First-principles data

A surface Mo atom (bonded to 10 Mo, and to 2 F and W of the adsorbate; 0.1 Å below the adsorbate-free surface's top heavy atom) beside intact adsorbed WF6 on uncovered (110) face of molybdenum (surface coverage 0.89 nm⁻²) was studied in r²SCAN+rVV10 (remark: partly dissociated, with a bond stretched by over 18%; at best metastable, as a reacted form is lower), where its shortest bond length Mo-Mo equals 2.61 Å, its longest bond length Mo-Mo equals 3.33 Å, its bond length Mo-F (to the adsorbate) equals 2.32 Å and its bond length Mo-W (to the adsorbate) equals 2.49 Å.